DFT results

amorphous Ge7Sb35Se58 (at.%) was studied in r²SCAN+rVV10 (remark: a learned potential made the glass; this method failed its lab check; its conductivities tend to be low), where its Allen-Feldman thermal conductivity at 300 K equals 0.163 W/(m K) and its thermal diffusivity at 300 K equals 0.126 mm²/s.

Within r²SCAN+rVV10, amorphous Si56H44 at 1.948 g/cm³ (remark: a learned potential made the glass; this method failed its lab check; its conductivities tend to be low) is found to have a Allen-Feldman thermal conductivity at 300 K of 0.525 W/(m K) and a thermal diffusivity at 300 K of 0.293 mm²/s.

amorphous ZrO2–HfO2–Sc2O3–Ta2O5 (67.1 mol% ZrO2, 17.3 mol% HfO2, 8.1 mol% Sc2O3, 7.5 mol% Ta2O5) was studied in r²SCAN+rVV10 (remark: a learned potential made the glass; this method failed its lab check; its conductivities tend to be low), where its Allen-Feldman thermal conductivity at 300 K equals 0.974 W/(m K) and its thermal diffusivity at 300 K equals 0.386 mm²/s.

Within r²SCAN+rVV10, amorphous SiO2–Al2O3–MgO (63.3 mol% SiO2, 13 mol% Al2O3, 23.7 mol% MgO) (remark: a learned potential made the glass; this method failed its lab check; its conductivities tend to be low) is found to have a Allen-Feldman thermal conductivity at 300 K of 0.997 W/(m K) and a thermal diffusivity at 300 K of 0.498 mm²/s.

Within r²SCAN+rVV10, amorphous Ta2O5–TiO2–TeO2 (21.2 mol% Ta2O5, 8.5 mol% TiO2, 70.3 mol% TeO2) (remark: a learned potential made the glass; this method failed its lab check; its conductivities tend to be low) is found to have a Allen-Feldman thermal conductivity at 300 K of 0.551 W/(m K) and a thermal diffusivity at 300 K of 0.262 mm²/s.

amorphous In2O3–ZnO–SnO2 (35.1 mol% In2O3, 48.6 mol% ZnO, 16.2 mol% SnO2) was studied in r²SCAN+rVV10 (remark: a learned potential made the glass; this method failed its lab check; its conductivities tend to be low), where its Allen-Feldman thermal conductivity at 300 K equals 0.796 W/(m K) and its thermal diffusivity at 300 K equals 0.308 mm²/s.

Within r²SCAN+rVV10, amorphous In2O3–ZnO (60 mol% In2O3, 40 mol% ZnO) (remark: a learned potential made the glass; this method failed its lab check; its conductivities tend to be low) is found to have a Allen-Feldman thermal conductivity at 300 K of 0.803 W/(m K) and a thermal diffusivity at 300 K of 0.318 mm²/s.

Within r²SCAN+rVV10, amorphous Ge21P6Se65S8 (at.%) (remark: a learned potential made the glass; this method failed its lab check; its conductivities tend to be low) is found to have a Allen-Feldman thermal conductivity at 300 K of 0.134 W/(m K) and a thermal diffusivity at 300 K of 0.104 mm²/s.

Within r²SCAN+rVV10, amorphous ZnO–In2O3–SnO2–SiO2 (59.8 mol% ZnO, 8.7 mol% In2O3, 16.3 mol% SnO2, 15.2 mol% SiO2) (remark: a learned potential made the glass; this method failed its lab check; its conductivities tend to be low) is found to have a Allen-Feldman thermal conductivity at 300 K of 0.713 W/(m K) and a thermal diffusivity at 300 K of 0.281 mm²/s.

Within r²SCAN+rVV10, amorphous Ge33S31Te29Se7 (remark: a learned potential made the glass; this method failed its lab check; its conductivities tend to be low) is found to have a Allen-Feldman thermal conductivity at 300 K of 0.146 W/(m K) and a thermal diffusivity at 300 K of 0.116 mm²/s.

amorphous C29N25H23Si23 at 2.001 g/cm³ was studied in r²SCAN+rVV10 (remark: a learned potential made the glass; this method failed its lab check; its conductivities tend to be low), where its Allen-Feldman thermal conductivity at 300 K equals 0.769 W/(m K) and its thermal diffusivity at 300 K equals 0.446 mm²/s.

Within r²SCAN+rVV10, amorphous La2O3–SiO2 (78.6 mol% La2O3, 21.4 mol% SiO2) (remark: a learned potential made the glass; this method failed its lab check; its conductivities tend to be low) is found to have a Allen-Feldman thermal conductivity at 300 K of 0.701 W/(m K) and a thermal diffusivity at 300 K of 0.337 mm²/s.

Within r²SCAN+rVV10, amorphous TiO2–Nb2O5–HfO2 (76.2 mol% TiO2, 10.5 mol% Nb2O5, 13.3 mol% HfO2) (remark: a learned potential made the glass; this method failed its lab check; its conductivities tend to be low) is found to have a Allen-Feldman thermal conductivity at 300 K of 1.03 W/(m K) and a thermal diffusivity at 300 K of 0.403 mm²/s.

amorphous Nb2O5–La2O3 (68 mol% Nb2O5, 32 mol% La2O3) was studied in r²SCAN+rVV10 (remark: a learned potential made the glass; this method failed its lab check; its conductivities tend to be low), where its Allen-Feldman thermal conductivity at 300 K equals 0.684 W/(m K) and its thermal diffusivity at 300 K equals 0.320 mm²/s.

amorphous HfO2–Al2O3 (85.7 mol% HfO2, 14.3 mol% Al2O3) was studied in r²SCAN+rVV10 (remark: a learned potential made the glass; this method failed its lab check; its conductivities tend to be low), where its Allen-Feldman thermal conductivity at 300 K equals 0.829 W/(m K) and its thermal diffusivity at 300 K equals 0.330 mm²/s.

Within r²SCAN+rVV10, amorphous C62B38 at 3.042 g/cm³ (remark: a learned potential made the glass; the glass is under strong stress; this method failed its lab check; its conductivities tend to be low) is found to have a Allen-Feldman thermal conductivity at 300 K of 2.09 W/(m K) and a thermal diffusivity at 300 K of 0.851 mm²/s.